Simulation summary

According to r2SCAN+rVV10, the reaction WF6 → WF5* + F* at a full inhibitor layer of aniline (bound by aniline → C6H6N* + ½ H2; 4.5 per nm²), less one molecule per cell, on bare TiN(100) (1.78 nm² cell) (remark: not checked against measurements; the top may be a constrained point on the way into the layer) has an ETS relative to the separated reactants of -0.53 eV and a transition-state energy difference between the inhibited and uninhibited surfaces (inhibited − uninhibited, each at its best site) of 2.59 eV.
According to PBE0-D3(BJ)//ωB97X-D3(BJ), gaseous Co(NO) (name: nitrosylcobalt) (remark: a ground state's spin is unsure; lacks the spin-orbit correction; a species has a lower electronic state than the one used; not a one-electron transition, so may not be a spectrum's first strong band) has a vertical IP of 8.15 eV.
At the r2SCAN+rVV10 level, a free-standing rock-salt (Fm-3m) MgO(100) slab with 8 cation layers ((2×2) cell, 4 H2O(ads)/35 Å² on each side) (remark: this method missed its lab check) shows a surface formation energy (mean of both faces, relative to the crystal and free H2O at 0 K) of -0.52 J m-2 and an energy of adsorption on the initially bare film, per H2O (negative when energetically favoured) of -0.984 eV.
According to B2GP-PLYP-D3(BJ)//ωB97X-D3(BJ), the process e⁻ + SnH2(NH2)2 → SnH2(NH2)⁻ + NH2 (DEA, gas phase) (remark: not checked against measurements) has a thermodynamic threshold energy at 0 K of 1.36 eV.
According to r2SCAN, interstitial H near the interface of Si3N4 on the polar faces of GaN (5.4 Å into the GaN from interface 2, the N face, (000-1), of GaN against Si3N4, bonded to 1 Ga + 1 N at charge +1, bonded to 3 Ga at charge -1) (remark: one site in one model; one charge is only metastable; the H stays a proton, with its electrons on the stack's own atoms; the same calculation in HSE06 missed its lab check) has a +1/0 trap level above the GaN valence band edge of 2.78 eV.
According to r2SCAN+rVV10, a free-standing (101) film of 6 cation layers cut from polar orthorhombic (Pca21) HfO2 (polar axis c, with 3 H2O taken up on each face and 1 × (H⁺ taken off on the positive face and H⁺ added on the negative face) per 36 Å² cell) (remark: not checked against measurements; sensitive to the arrangement of H; the k-mesh can miss a band edge) has an ionisation energy of the positively polarised face of 5.46 eV, an IP on the negative side of the polarization of 5.65 eV, an EA of the positively polarized surface of 0.91 eV, a χ (P⁻ surface) of 1.10 eV and a calculated band-gap energy (counting any surface states) of 4.55 eV.
According to HSE06-D3(BJ)//r2SCAN+rVV10, the ligand transfer F* + TiCl4 → Cl* + TiFCl3, which hands Cl to a top Ga atom (originally bonded to 3 F and 2 O) on (010) surface of fluorinated β-Ga2O3, 11.6 F atoms/nm² (in-plane supercell area: 1.37 nm2) (remark: r2SCAN+rVV10 missed its lab check on barriers; a higher saddle may lie on the way; a lower path may exist; the saddle may be that of another motion; the surface is metastable, as it has a lower form) has a reaction barrier with respect to the adsorbed reactant of 0.41 eV, a transition state energy with respect to the separated reactants of -1.06 eV, a reverse activation barrier relative to the adsorbed products of 0.83 eV and an Ea,overall (largest rise from any state to a later one, incl. desorption) of 1.22 eV.
According to HSE06 on r2SCAN geometries, an extra Ru atom in amorphous SiO2 with one OH group per six Si (defect charge 0, ensemble average over cells) (remark: not checked against measurements; the glass is a bond-switching model; a lower path may be missing) has a migration barrier over 10 Å from the lowest-energy site of 2.15 eV.